We ran r2SCAN on the nickel arsenide Ni11As8 [P41212, no. 92] and found that its states at the Fermi level per eV per atom of its element (Ni 3d) is 0.50, its states at the Fermi level per eV per atom of its element (As 4s) is 0.068 and its states at the Fermi level per eV per atom of its element (As 4p) is 0.32. When Ce3MnBi5 intermetallic [P63/mcm, no. 193] is calculated with r2SCAN+rVV10, the states at the Fermi level per eV per atom of its element (Ce 5d) is 0.28, the states at the Fermi level per eV per atom of its element (Ce 4f) is 0.83, the states at the Fermi level per eV per atom of its element (Mn 3d) is 0.21, the states at the Fermi level per eV per atom of its element (Bi 6s) is 0.016 and the states at the Fermi level per eV per atom of its element (Bi 6p) is 0.42. We ran r2SCAN on YbCoGa5 [P4/mmm] and found that its states at the Fermi level per eV per atom of its element (Yb 5d) is 0.30, its states at the Fermi level per eV per atom of its element (Yb 4f) is 0.68, its states at the Fermi level per eV per atom of its element (Co 3d) is 0.67, its states at the Fermi level per eV per atom of its element (Ga 4s) is 0.028 and its states at the Fermi level per eV per atom of its element (Ga 4p) is 0.18. When Sc3MgZn8 intermetallic [P3m1, no. 156] is calculated with r2SCAN, the states at the Fermi level per eV per atom of its element (Sc 3d) is 1.30 and the states at the Fermi level per eV per atom of its element (Zn 3d) is 0.012. When Ca2NiSn6 intermetallic [Amm2, no. 38] is calculated with r2SCAN, the states at the Fermi level per eV per atom of its element (Ca 3d) is 0.34, the states at the Fermi level per eV per atom of its element (Ni 3d) is 0.44, the states at the Fermi level per eV per atom of its element (Sn 5s) is 0.037 and the states at the Fermi level per eV per atom of its element (Sn 5p) is 0.37. When Nb4GaC2Sb [P-6m2] is calculated with r2SCAN, the states at the Fermi level per eV per atom of its element (Nb 4d) is 0.54, the states at the Fermi level per eV per atom of its element (Ga 4s) is 0.019, the states at the Fermi level per eV per atom of its element (Ga 4p) is 0.13, the states at the Fermi level per eV per atom of its element (C 2p) is 0.071, the states at the Fermi level per eV per atom of its element (Sb 5s) is 0.033 and the states at the Fermi level per eV per atom of its element (Sb 5p) is 0.11. We ran r2SCAN on SrPdZn intermetallic [Pnma, no. 62] and found that its states at the Fermi level per eV per atom of its element (Sr 4d) is 0.44, its states at the Fermi level per eV per atom of its element (Pd 4d) is 0.12 and its states at the Fermi level per eV per atom of its element (Zn 3d) is 0.005. We ran r2SCAN on Ba3Pt2Zn4 intermetallic [C2/m, no. 12] and found that its states at the Fermi level per eV per atom of its element (Ba 5d) is 0.94, its states at the Fermi level per eV per atom of its element (Pt 5d) is 0.18 and its states at the Fermi level per eV per atom of its element (Zn 3d) is 0.007. When Ra3In2Bi4 intermetallic [C2/m, no. 12] is calculated with r2SCAN+rVV10, the states at the Fermi level per eV per atom of its element (Ra 6d) is 0.056, the states at the Fermi level per eV per atom of its element (In 5s) is 0.10, the states at the Fermi level per eV per atom of its element (In 5p) is 0.081, the states at the Fermi level per eV per atom of its element (Bi 6s) is 0.013 and the states at the Fermi level per eV per atom of its element (Bi 6p) is 0.14. We ran r2SCAN on Sr3Ge5 [P-62m] and found that its states at the Fermi level per eV per atom of its element (Sr 4d) is 0.41, its states at the Fermi level per eV per atom of its element (Ge 4s) is 0.019 and its states at the Fermi level per eV per atom of its element (Ge 4p) is 0.28. When RhCuAl2 intermetallic [Cmme, no. 67] is calculated with r2SCAN, the states at the Fermi level per eV per atom of its element (Rh 4d) is 0.14, the states at the Fermi level per eV per atom of its element (Cu 3d) is 0.013 and the states at the Fermi level per eV per atom of its element (Al 3p) is 0.062. We ran r2SCAN on CaPd2In7 intermetallic [I4/mmm, no. 139] and found that its states at the Fermi level per eV per atom of its element (Ca 3d) is 0.34, its states at the Fermi level per eV per atom of its element (Pd 4d) is 0.13, its states at the Fermi level per eV per atom of its element (In 5s) is 0.058 and its states at the Fermi level per eV per atom of its element (In 5p) is 0.28. When Pa2NiBi4 intermetallic [P-4m2, no. 115] is calculated with r2SCAN+rVV10, the states at the Fermi level per eV per atom of its element (Pa 6d) is 0.26, the states at the Fermi level per eV per atom of its element (Pa 5f) is 2.44, the states at the Fermi level per eV per atom of its element (Ni 3d) is 0.29, the states at the Fermi level per eV per atom of its element (Bi 6s) is 0.015 and the states at the Fermi level per eV per atom of its element (Bi 6p) is 0.19. When the lanthanum iridium phosphide La5Ir19P12 [P-62m, no. 189] is calculated with r2SCAN, the states at the Fermi level per eV per atom of its element (La 5d) is 0.36, the states at the Fermi level per eV per atom of its element (La 4f) is 0.047, the states at the Fermi level per eV per atom of its element (Ir 5d) is 0.49 and the states at the Fermi level per eV per atom of its element (P 3p) is 0.14. When Pt3Au5 intermetallic [Cmmm, no. 65] is calculated with r2SCAN, the states at the Fermi level per eV per atom of its element (Pt 5d) is 0.63 and the states at the Fermi level per eV per atom of its element (Au 5d) is 0.16. We ran r2SCAN on the yttrium cobalt silicide Y2Co3Si [P63/mmc, no. 194] and found that its states at the Fermi level per eV per atom of its element (Y 4d) is 0.48, its states at the Fermi level per eV per atom of its element (Co 3d) is 0.48 and its states at the Fermi level per eV per atom of its element (Si 3p) is 0.22. We ran r2SCAN on the nickel hafnium germanide Ni2HfGe [P63/mmc, no. 194] and found that its states at the Fermi level per eV per atom of its element (Ni 3d) is 0.77, its states at the Fermi level per eV per atom of its element (Hf 5d) is 0.81, its states at the Fermi level per eV per atom of its element (Ge 4s) is 0.014 and its states at the Fermi level per eV per atom of its element (Ge 4p) is 0.46. When Cs2HgBr [Cmcm] is calculated with r2SCAN+rVV10, the states at the Fermi level per eV per atom of its element (Hg 5d) is 0.004 and the states at the Fermi level per eV per atom of its element (Br 4p) is 0.016. We ran r2SCAN+rVV10 on Y6SbTe3S2 [C2/m, no. 12] and found that its states at the Fermi level per eV per atom of its element (Y 4d) is 0.68, its states at the Fermi level per eV per atom of its element (Sb 5s) is 0.006, its states at the Fermi level per eV per atom of its element (Sb 5p) is 0.091, its states at the Fermi level per eV per atom of its element (Te 5s) is 0.004, its states at the Fermi level per eV per atom of its element (Te 5p) is 0.073 and its states at the Fermi level per eV per atom of its element (S 3p) is 0.031. When Y2IrGa3 [Cm] is calculated with r2SCAN, the states at the Fermi level per eV per atom of its element (Y 4d) is 0.74, the states at the Fermi level per eV per atom of its element (Ir 5d) is 0.49, the states at the Fermi level per eV per atom of its element (Ga 4s) is 0.041 and the states at the Fermi level per eV per atom of its element (Ga 4p) is 0.35. When MgHfPt4Zn2 intermetallic [P4/mmm, no. 123] is calculated with r2SCAN, the states at the Fermi level per eV per atom of its element (Hf 5d) is 0.54, the states at the Fermi level per eV per atom of its element (Pt 5d) is 0.16 and the states at the Fermi level per eV per atom of its element (Zn 3d) is 0.005. When Ti2Nb2Ir [I4/mmm] is calculated with r2SCAN, the states at the Fermi level per eV per atom of its element (Ti 3d) is 0.72, the states at the Fermi level per eV per atom of its element (Nb 4d) is 0.82 and the states at the Fermi level per eV per atom of its element (Ir 5d) is 0.30. When the palladium bismuth antimonide Pd3Bi2Sb2 [C2/m, no. 12] is calculated with r2SCAN, the states at the Fermi level per eV per atom of its element (Pd 4d) is 0.24, the states at the Fermi level per eV per atom of its element (Bi 6s) is 0.053, the states at the Fermi level per eV per atom of its element (Bi 6p) is 0.46, the states at the Fermi level per eV per atom of its element (Sb 5s) is 0.074 and the states at the Fermi level per eV per atom of its element (Sb 5p) is 0.47. When NbPt12Zn3 intermetallic [P4/mmm, no. 123] is calculated with r2SCAN, the states at the Fermi level per eV per atom of its element (Nb 4d) is 0.36, the states at the Fermi level per eV per atom of its element (Pt 5d) is 0.77 and the states at the Fermi level per eV per atom of its element (Zn 3d) is 0.013.